{"formula": "TeSe5", "sg": "C2, no. 5", "case": "(2 0 -1)-oriented surface, top layer a half-occupied layer of Se, then Se and Se", "xc": "r2SCAN+rVV10", "mean E_surf [J/m^2]": 0.24, "mean surface stress (f_xx + f_yy)/2 (tension positive) [N/m]": 0.3}
{"formula": "Hf2S3", "sg": "Cc, no. 9", "case": "(3 0 -1)-oriented surface, top layer 0.5 S (out of Hf2S3), then Hf2S3 and, on the other side, top layer Hf2S2.5 (out of Hf2S3), then Hf2S3", "xc": "r2SCAN", "mean E_surf [J/m^2]": 1.19, "mean surface stress (f_xx + f_yy)/2 (tension positive) [N/m]": -0.4}
{"formula": "HfTiN", "sg": "Cmmm", "case": "(010) surface, ending in half a plane of Hf over Hf and, on the other side, ending in half a plane of Hf over Ti2N2", "xc": "r2SCAN", "mean E_surf [J/m^2]": 2.53, "mean surface stress (f_xx + f_yy)/2 (tension positive) [N/m]": 2.7}
{"formula": "SrRhPt", "sg": "Imma, no. 74", "case": "(0 0 1)-oriented surface, top layer 2 Pt, then Sr and, on the other side, top layer Sr, then 2 Rh", "xc": "r2SCAN", "mean E_surf [J/m^2]": 1.46, "mean surface stress (f_xx + f_yy)/2 (tension positive) [N/m]": 1.7}
{"formula": "Sc2FeRh5B2", "sg": "P4/mbm", "case": "(100) surface, ending in Sc over Rh and, on the other side, ending in B over Rh", "xc": "r2SCAN", "mean E_surf [J/m^2]": 2.38, "mean surface stress (f_xx + f_yy)/2 (tension positive) [N/m]": 1.8}
{"formula": "SrAg2InGe", "sg": "Imm2, no. 44", "case": "(0 1 1)-oriented surface, top layer a half-occupied layer of Sr, then Ag and, on the other side, top layer a half-occupied layer of Sr, then In", "xc": "r2SCAN", "mean E_surf [J/m^2]": 0.90, "mean surface stress (f_xx + f_yy)/2 (tension positive) [N/m]": 0.1}
{"formula": "La2Al2I", "sg": "P6_3/mmc, no. 194", "case": "(0001)-oriented surface, top layer I, then La and, on the other side, top layer La, then Al", "xc": "r2SCAN+rVV10", "mean E_surf [J/m^2]": 0.70, "mean surface stress (f_xx + f_yy)/2 (tension positive) [N/m]": 0.1}
{"formula": "ScTi2N3", "sg": "Immm, no. 71", "case": "(0 1 1)-oriented surface, top layer Sc, then N and, on the other side, top layer N, then Ti, N and Ti", "xc": "r2SCAN", "mean E_surf [J/m^2]": 2.60, "mean surface stress (f_xx + f_yy)/2 (tension positive) [N/m]": 1.5}
{"formula": "Sr6Al7O16F", "sg": "I-42d", "case": "(001) surface, ending in AlF over 2 O and, on the other side, ending in 2 O over Sr", "xc": "r2SCAN", "mean E_surf [J/m^2]": 1.44, "mean surface stress (f_xx + f_yy)/2 (tension positive) [N/m]": -0.2}
{"formula": "double perovskite Ba2MnMoO6", "case": "(1 0 0)-oriented surface, top layer O, then 2 Ba and, on the other side, top layer MnMoO4, then O", "xc": "r2SCAN+U", "mean E_surf [J/m^2]": 1.09, "energy of filled surface states above the top of the valence band [eV]": 0.64, "mean surface stress (f_xx + f_yy)/2 (tension positive) [N/m]": 1.7}
{"formula": "GdRu2P2", "sg": "I4/mmm, no. 139", "case": "(0 0 1)-oriented surface, top layer P, then 2 Ru and, on the other side, top layer Gd, then P", "xc": "r2SCAN", "mean E_surf [J/m^2]": 1.20, "mean surface stress (f_xx + f_yy)/2 (tension positive) [N/m]": 0.6}
{"formula": "BiInTe2", "sg": "R-3m, no. 166", "case": "(10-11)-oriented surface, top layer In, then Te and, on the other side, top layer Te, then Bi", "xc": "r2SCAN+rVV10", "mean E_surf [J/m^2]": 0.45, "mean surface stress (f_xx + f_yy)/2 (tension positive) [N/m]": 0.5}
{"formula": "BaFe2Al9", "sg": "P6/mmm", "case": "(11-20) surface, ending in 2 Al over 2 Al and BaFe2Al3 and, on the other side, ending in 2 Al over BaFe2Al3", "xc": "r2SCAN", "mean E_surf [J/m^2]": 1.35, "mean surface stress (f_xx + f_yy)/2 (tension positive) [N/m]": 0.0}
{"formula": "MnIr3Al4", "sg": "Pmmm", "case": "(001) surface, ending in MnAl over IrAl and, on the other side, ending in IrAl over IrAl and IrAl", "xc": "r2SCAN", "mean E_surf [J/m^2]": 1.67, "mean surface stress (f_xx + f_yy)/2 (tension positive) [N/m]": 3.2}
{"formula": "La4PtAu3", "sg": "Pmm2, no. 25", "case": "(0 1 1)-oriented surface, top layer a half-occupied layer of Au, then Au and La and, on the other side, top layer a half-occupied layer of Au, then La", "xc": "r2SCAN", "mean E_surf [J/m^2]": 1.11, "mean surface stress (f_xx + f_yy)/2 (tension positive) [N/m]": 0.4}
{"formula": "Y3CoSi3", "sg": "C2/m, no. 12", "case": "(0 0 1)-oriented surface, top layer Y, then Co and, on the other side, top layer Si, then Y", "xc": "r2SCAN", "mean E_surf [J/m^2]": 1.28, "mean surface stress (f_xx + f_yy)/2 (tension positive) [N/m]": 2.0}